{"compound": "RbLiRuF6", "space_group": "P312", "system": "(11-20) surface, 5.3 Å film", "method": "DFT-r2SCAN", "remark": "doubtful: the run may have ended in a false, metastable or unconverged electronic or spin state", "magnetic moment per atom [μB/atom]": 0.22}
{"compound": "Ti3VTe8", "space_group": "R-3m", "system": "sheet, 1 layer", "method": "DFT-r2SCAN", "magnetic moment per atom [μB/atom]": 0.14}
{"compound": "V2Pd5", "space_group": "C2/c", "system": "(001) facet, 10.5 Å film", "method": "DFT-HSE06", "magnetic moment per atom [μB/atom]": 0.71}
{"compound": "TiMoWO9", "space_group": "P4mm", "method": "DFT-PBEsol", "remark": "doubtful: two programs disagree under PBEsol", "magnetic moment per atom [μB/atom]": 0.16}
{"compound": "VSi2O6", "space_group": "C2/c", "system": "(001) facet, 10.0 Å film", "method": "DFT-HSE06", "magnetic moment per atom [μB/atom]": 0.11}
{"compound": "LiMnF4", "space_group": "P21/c", "system": "(001) surface, 13.1 Å film", "method": "LDA+U", "magnetic moment per atom [μB/atom]": 0.67}
{"compound": "NiAgCu2", "space_group": "R3m", "system": "(11-20) facet, 7.9 Å film", "method": "DFT-PBEsol", "magnetic moment per atom [μB/atom]": 0.09}
{"compound": "RuIr2Co2", "system": "(0001) film, about 10 Å thick (on the ordered crystal's own axes), with Ag for the outermost Ir", "method": "DFT-r2SCAN", "magnetic moment per atom [μB/atom]": 0.83}
{"compound": "Co2Pt2Ni3", "space_group": "C2/m", "method": "DFT-r2SCAN", "magnetic moment per atom [μB/atom]": 1.00}
{"compound": "FeRhPd", "space_group": "P4/nmm", "system": "(110) facet, 7.6 Å film", "method": "DFT-HSE06", "magnetic moment per atom [μB/atom]": 1.63}
{"compound": "MgMnAu2", "space_group": "Fm-3m", "method": "DFT-HSE06", "magnetic moment per atom [μB/atom]": 1.15}
{"compound": "FePd3Cu", "space_group": "Cmcm", "system": "(100) surface, 5.8 Å film", "method": "DFT-r2SCAN", "magnetic moment per atom [μB/atom]": 0.88}